First-principles data

1. SiC (polytype 3C, space group F-43m, dopant Be, C-site dopant occupancy 3.12%, concentration 1.5×10²¹ cm⁻³), regular array of uncharged dopant atoms, r2SCAN-optimized cell of the undoped host, site point group -42m, spin-orbit effects omitted: LAK on r2SCAN geometries (remark: not checked against measurements; another form is close in energy, and other methods may prefer it; one dopant per cell can't show mixed charge states) number of free carriers per dopant in the host's bands 0.00
2. c-SrTiO3:Hf (Pm-3m) with Hf_Ti on 12.5% of Ti sites, 2.1×10²¹ cm⁻³, periodically repeated neutral dopants, lattice constants fixed at the undoped r2SCAN values, no SOC: TASK on r2SCAN geometries (remark: not checked against measurements; forms that distort the whole host were lower) number of free carriers per dopant in the host's bands 0.00
3. Pb-doped AlN (P63mc, 2.78% of Al sites substituted, 1.3×10²¹ cm⁻³), periodically repeated neutral dopants, lattice constants fixed at the undoped r2SCAN values, no SOC: TASK on r2SCAN geometries (remark: not checked against measurements; one dopant per cell can't show mixed charge states) number of free carriers per dopant in the host's bands 0.00
4. Zn2SnO4 (P4122) with 6.25% Ge substitution for Zn (1.5×10²¹ cm⁻³), charge-neutral periodic doping, site bonded to 4 oxygen atoms, cell fixed to the undoped r2SCAN lattice, dopant site symmetry 2, no spin-orbit interaction: r2SCAN (remark: not checked against measurements; another form is close in energy, and other methods may prefer it; one dopant per cell can't show mixed charge states) number of free carriers per dopant in the host's bands 0.00
5. SiC (polytype 3C, space group F-43m, dopant V, C-site dopant occupancy 3.12%, concentration 1.5×10²¹ cm⁻³), regular array of uncharged dopant atoms, r2SCAN-optimized cell of the undoped host, site point group 3m, spin-orbit effects omitted: TASK on r2SCAN geometries (remark: not checked against measurements; one dopant per cell can't show mixed charge states) number of free carriers per dopant in the host's bands 0.00
6. 4H-SiC (P63mc) doped with 7.6×10²⁰ cm⁻³ Cd (1.56% of the C sublattice), periodic supercell, dopant charge state q = 0, h site next to 4 Si, undoped r2SCAN cell parameters, site point group 3m, SOC not included: HSE06 on r2SCAN geometries (remark: not checked against measurements; one dopant per cell can't show mixed charge states) number of free carriers per dopant in the host's bands 0.00
7. Si3Ge (P-4m2) with C on 1.04% of the Si sites (3.8×10²⁰ cm⁻³), ordered alloy, periodic array of neutral dopants, site beside 4 Si, at the undoped r2SCAN lattice, site symmetry -42m, no spin-orbit coupling: LAK on r2SCAN geometries (remark: not checked against measurements; another form is close in energy, and other methods may prefer it) number of free carriers per dopant in the host's bands 0.00
8. P-doped GaAs (F-43m, 3.4×10²⁰ cm⁻³, 1.56% of As sites substituted), periodically repeated neutral dopants, lattice constants fixed at the undoped r2SCAN values, no SOC: r2SCAN (remark: not checked against measurements) number of free carriers per dopant in the host's bands 0.00
9. P63mc 4H-SiC with 2.78% Zn occupancy of the Si sublattice (1.3×10²¹ cm⁻³), periodic supercell, dopant charge state q = 0, h site next to 4 C, undoped r2SCAN cell parameters, site point group 3m, SOC not included: HSE06 on r2SCAN geometries (remark: not checked against measurements; another form is close in energy, and other methods may prefer it; one dopant per cell can't show mixed charge states) number of free carriers per dopant in the host's bands 0.00
10. Si3Ge (P-4m2) with Ti on 2.08% of the Si sites (7.5×10²⁰ cm⁻³), ordered alloy, periodic array of neutral dopants, site beside 2 Si and 2 Ge, at the undoped r2SCAN lattice, no spin-orbit coupling: LAK on r2SCAN geometries (remark: not checked against measurements) number of free carriers per dopant in the host's bands 0.00
11. InP (F-43m) with 6.25% of the P atoms replaced by As (1.2×10²¹ cm⁻³), periodic dopant array, charge state q = 0, cell fixed to the undoped r2SCAN+rVV10 lattice, no SOC: HSE06 on r2SCAN geometries (remark: not checked against measurements) number of free carriers per dopant in the host's bands 0.00, computed band gap of the undoped host 1.389 eV, computed gap between the doped cell's filled and empty bands (at the sampled k-points) 1.356 eV
12. SiC (polytype 3C, space group F-43m, dopant Mn, C-site dopant occupancy 3.12%, concentration 1.5×10²¹ cm⁻³), dopants neutral and periodically arranged, cell fixed at undoped r2SCAN, Wyckoff site symmetry m, no SOC: r2SCAN (remark: not checked against measurements; another form is close in energy, and other methods may prefer it; one dopant per cell can't show mixed charge states) number of free carriers per dopant in the host's bands 0.00